First-principles data

Within PET-OMAD-S (machine-learned potential), HfNi<sub>2</sub>Si<sub>2</sub> in I4/mmm is found to have a bulk modulus of 176 GPa. Ti<sub>2</sub>Co<sub>3</sub>Al in Cmmm was studied in r2SCAN meta-GGA, where its lowest optical-branch frequency at the BZ center (negative for an imaginary mode) equals 162.8 cm⁻¹. Rb3KH4 in Pm-3m was studied in rev-vdW-DF2, where its volume equals 24.3 Å³ per atom. CsNaMg<sub>2</sub>SbAs in Imm2 was studied in DFT (PBEsol), where its enthalpy of formation equals -0.57 eV per atom. Within HSE06 hybrid DFT, Cd<sub>5</sub>S<sub>3</sub>Se<sub>2</sub> in I-4m2 is found to have a calculated band gap E<sub>g</sub> of 1.75 eV. Ga<sub>4</sub>AlN<sub>2</sub>As<sub>3</sub> in R3m ((0001) biaxial strain, ε = -0.5%) was studied in DFT-LDA, where its volume equals 17.3 Å³ per atom. Sc<sub>3</sub>CoNi<sub>2</sub> in P4/mmm was studied in BEEF-vdW, where its net spin moment equals 0.06 μB per atom. Within HSE06 hybrid DFT, BaCaNiSbO<sub>6</sub> in F-43m is found to have an enthalpy of formation of -1.83 eV per atom. Within SevenNet-0 (machine-learned potential), MoCo2 in Fd-3m (remark: without LO-TO splitting) is found to have a top zone-centre optical mode of 397 cm⁻¹. Within PET-OMat-S (machine-learned potential), V<sub>2</sub>TiO<sub>5</sub> in Cmcm is found to have a lowest optical-branch frequency at the BZ center (negative for an imaginary mode) of 124.8 cm⁻¹. Within DFT (PBEsol), MgAl2TiO6 in R3 is found to have a C13 of 109.3 GPa, a C33 of 342.6 GPa, a C44 of 101.9 GPa, a Poisson's ratio (Voigt–Reuss–Hill average) of 0.276, a longitudinal acoustic velocity (polycrystalline average) of 9.428 km s⁻¹ and a polycrystalline transverse sound velocity of 5.245 km s⁻¹. HfRu<sub>2</sub>Si in Fm-3m was studied in DFT (PBEsol), where its VRH shear modulus G equals 116.2 GPa, its Young's modulus (Voigt–Reuss–Hill average) equals 301.9 GPa, its C11 equals 446.4 GPa, its C12 equals 152.9 GPa and its C44 equals 99.32 GPa.